Computed values

r²SCAN gives La4Co2Ni [I-42d] a resistivity times mean free path along worst axis of 71.1 ×10⁻¹⁶ Ω m².
r²SCAN predicts that La2CuAu3Ge4 [P-4m2] has a resistivity times mean free path along worst axis of 31.9 ×10⁻¹⁶ Ω m².
r²SCAN gives Pd8GaSn2 [Immm] a resistivity times mean free path along worst axis of 16.8 ×10⁻¹⁶ Ω m².
r²SCAN gives beta-Nb2C [P-31m] a resistivity times mean free path along worst axis of 22.9 ×10⁻¹⁶ Ω m².
r²SCAN predicts that Rh3Cu7 [C2/m] has a resistivity times mean free path along worst axis of 14.7 ×10⁻¹⁶ Ω m².
r²SCAN gives Y3Ni7Cu2 [R-3m] a resistivity times mean free path along worst axis of 18.7 ×10⁻¹⁶ Ω m².
r2SCAN+rVV10 predicts that Y8Si3AsTe4 [R-3m] has a resistivity times mean free path along worst axis of 51.0 ×10⁻¹⁶ Ω m².
r²SCAN predicts that Ca2Mg3In [R-3m] has a resistivity times mean free path along worst axis of 16.3 ×10⁻¹⁶ Ω m².